DFT results

an O vacancy with added N near the interface of SiO2 on the polar faces of 4H-SiC, 0.9 Å into the amorphous SiO2 from interface 1, the Si face, (0001), of 4H-SiC against SiO2 by r2SCAN meta-GGA (remark: one site in one model; shallow levels aren't counted) => lowest-formation-energy charge state with the Fermi level at the valence band edge of 4H-SiC 0.00 e, lowest-formation-energy charge state at the 4H-SiC conduction band minimum -1 e
O_i near the Al2O3/4H-SiC(0001) interface, 0.5 Å into a-Al2O3 from interface 2 (C-face 4H-SiC(000-1)/Al2O3), coordinated by 3 Al in charge state 0, by 4 Al in charge state -2 by HSE06 hybrid DFT (remark: one site in one model; shallow levels aren't counted; includes a wider rearrangement of the stack; the defect moves or rebonds away from this site; its depth differs with its charge) => lowest-formation-energy charge state with the Fermi level at the valence band edge of 4H-SiC 0.00 e, lowest-formation-energy charge state at the 4H-SiC conduction band minimum -2 e